With r2SCAN meta-GGA, we obtain for a (1 0 1)-oriented surface of Ni5Sb2 (C2/m, no. 12) (Ni5Sb2-terminated, with Ni5Sb2 beneath) a work function of 4.71 eV.
With r2SCAN meta-GGA, we obtain for the (10-10) surface of Hf6PtAl2 (P-62m) (ending in Hf over Al, Hf and Hf) a work function of 3.77 eV.
With r2SCAN meta-GGA, we obtain for a (10-11)-oriented surface of V2Fe3Ge2 (R3m, no. 160) (terminated by half a plane of Ge, with Fe, V, Fe, Ge and Fe beneath) a work function of 4.32 eV.
With r2SCAN meta-GGA, we obtain for a (10-11)-oriented surface of Zr2Ta3Ir (P6_3/mmc, no. 194) (Ir-terminated, with Ta beneath) a work function of 3.71 eV.
With r2SCAN meta-GGA, we obtain for a (0001)-oriented surface of HfFeGe (P-62m, no. 189) (Hf3Ge-terminated, with Fe3Ge2 beneath) a work function of 3.89 eV.
Calculations on a (1 1 1)-oriented surface of Ag2HgSnTe2S2 (Fmm2, no. 42) (terminated by half a plane of Te, with Hg beneath) with r²SCAN+rVV10 yield a work function of 5.24 eV.
With r2SCAN meta-GGA, we obtain for a (1 0 3)-oriented surface of V3Au2 (I4/mmm, no. 139) (terminated by half a plane of V, with V and Au beneath) a work function of 4.05 eV.
With r2SCAN meta-GGA, we obtain for a (1 0 1)-oriented surface of ThNi2B2C (I4/mmm, no. 139) (Ni-terminated, with B beneath) a work function of 4.72 eV.
Calculations on a (1 0 0)-oriented surface of La2NiSb (Pnma, no. 62) (Sb-terminated, with La and Ni beneath) with r²SCAN+rVV10 yield a work function of 3.52 eV.
With r2SCAN meta-GGA, we obtain for a (1 0 1)-oriented surface of chalcopyrite BeSnAs2 (As-terminated, with Sn beneath) a work function of 4.65 eV.
With r2SCAN meta-GGA, we obtain for a (1 1 0)-oriented surface of L12 ScAl3 (terminated by half a plane of Al, with ScAl beneath) a work function of 4.00 eV.
With r2SCAN meta-GGA, we obtain for a (10-12)-oriented surface of SmCuSi (P6_3/mmc, no. 194) (CuSi-terminated, with 2 Sm beneath) a work function of 3.64 eV.